Task: estimate the r2SCAN+D3(BJ) result for monoclinic NbPdTe2 in P2_1/c.
Answer: length of lattice vector a 8.318 angstrom, unit-cell parameter b 6.381 angstrom, lattice constant c 8.356 angstrom, density 7.763 g/cc, mean nearest-neighbor separation 2.687 angstrom and lattice angle β of the conventional cell 118.7 °

Task: estimate the DFT-HSE06 result for the (11-20) surface of trigonal Li2SrSe2 in P-3m1 (12.9-Å-thick slab).
Answer: γ_surf 0.6 J m-2

Task: estimate the r2SCAN+D3(BJ) result for a sheet of Ta4WSe10 in Cm (1 layer).
Answer: formation energy per atom -0.8 eV/atom

Task: estimate the DFT-HSE06 result for orthorhombic Ti3Ga in Pmmn.
Answer: near-Fermi-level density of states (DOS, window half-width ≈ 0.2 eV) 0.511 states/eV per atom

Task: estimate the DFT-PBEsol result for rhombohedral AgInSeTe in R3m.
Answer: near-Fermi-level density of states (DOS, window half-width ≈ 0.2 eV) 0.279 states/eV per atom, mean Fermi velocity ⟨vF⟩ 3.429 10⁵ m/s, shear modulus (VRH average) 9.18 GPa, aggregate Young's modulus Y (VRH) 25.89 GPa, elastic tensor component C11 64.19 GPa and elastic tensor component C12 49.29 GPa

Q: What does r2SCAN+D3(BJ)-ATM give for tetragonal HfZrSn2S8 in I-4m2?
A: The direction-averaged hole mass mh (harmonic mean) is 0.849 mₑ.

Task: estimate the DFT-PBEsol result for the (11-20) surface of rhombohedral Ag4Al3 in R-3m (7.2-Å-thick slab).
Answer: γ_surf 1.1 J m-2

Task: estimate the DFT-PBEsol result for a (010) thin film of Cs4RuO4 (around 13 Å in thickness, indices relative to the ordered structure's axes) (remark: doubtful: the gap is so narrow that the bands may be crossed or inverted).
Answer: calculated bandgap energy 0.1 eV

Task: estimate the DFT-HSE06 result for a Ti atom occupying a Lu lattice site (Ti_Lu) in monoclinic LuO2 in C2/m (substituted fraction x = 1/8) (remark: doubtful: it includes the strain energy of another functional's geometry).
Answer: substitution energy E_sub 3.2 eV

Q: What does TM give for S substituting for B in Nb3B2 in P4/mbm (1 in 12) (remark: doubtful: it includes the strain energy of another functional's geometry)?
A: The substitution energy E_sub is 0.1 eV.

Q: What does HISS give for a neutral La interstitial in La4BiAsSe2 in P2/m (32-atom cell)?
A: The near-Fermi-level density of states (DOS, window half-width ≈ 0.4 eV) is 0.358 states/eV per atom.

Q: What does DFT-r2SCAN give for a Ni atom occupying a Ga lattice site (Ni_Ga) in orthorhombic Ga2SiO5 in Cmcm (x_Ni = 25%)?
A: The length of lattice vector a is 3.579 angstrom, the unit-cell parameter b is 9.595 angstrom, the lattice constant c is 9.227 angstrom, the average distance from the impurity site to the 6 nearest atoms is 1.978 angstrom and the atomic volume change ΔΩ/Ω0 is -1.075 %.

Task: estimate the vdW-DF-cx result for a neutral O self-interstitial (O_i) in monoclinic LaScGe2O7 in C2 (33-atom supercell, referenced to the pure elements) (remark: doubtful: it includes the strain energy of another functional's geometry).
Answer: ΔEf 1.0 eV

Q: What does DFT-r2SCAN give for Cu4Hf2Se5S in Pm?
A: The formation energy per atom is -0.9 eV/atom.

Q: What does DFT-HSE06 give for the (100) surface of RbCl2 in I4/mmm (11.2 Å film)?
A: The ionization potential is 6.4 eV.

Q: What does HSEsol give for monoclinic CoNi2Se4 in C2/m?
A: The calculated bandgap energy is 0.0 eV.

Task: estimate the DFT-r2SCAN result for Mg substituting for Ge (4-fold site) in titanite-type CaGe2O5 in C2/c (25% Mg).
Answer: net spin magnetic moment per cell 2 μ_B and maximum local spin moment 0.570 μ_B

Q: What does LDA+U give for a Cl atom occupying a F lattice site (Cl_F) (6-fold site) in rhombohedral Ce2SeF4 in R-3m (x_Cl = 25%)?
A: The calculated highest occupied to lowest unoccupied eigenvalue gap is 2.732 eV.

Q: What does PET-OMat-S (machine-learned potential) give for monoclinic In2ZrTe3 in C2/m (remark: without LO-TO splitting)?
A: The maximum zone-center phonon frequency (no LO-TO splitting) is 173 cm⁻¹.

Q: What does WC give for monoclinic Ag2AuGaF6 in C2/m (remark: doubtful)?
A: The direction-averaged hole mass mh (harmonic mean) is 2.224 mₑ.

Q: What does vdW-DF-cx give for the (110) surface of tetragonal TaCo4Al5 in P4/mmm (6.0-Å-thick slab) (remark: doubtful: it includes the strain energy of another functional's geometry)?
A: The γ_surf is 2.6 J m-2.

Q: What does MS2 give for triclinic TiNbMoAl2 in P-1?
A: The calculated bandgap energy is 0.0 eV.

Q: What does r2SCAN+D3(BJ)-ATM+SOC give for a two-dimensional crystal of monoclinic SnZnS2 in Cm (3 monolayers)?
A: The cleavage energy Ecl is 0.4 J m-2.

Q: What does optB88-vdW give for a Ru atom occupying an In lattice site (Ru_In) in blue gold (AuIn2) (x_Ru = 25%)?
A: The near-Fermi-level density of states (DOS, window half-width ≈ 0.4 eV) is 0.749 states/eV per atom.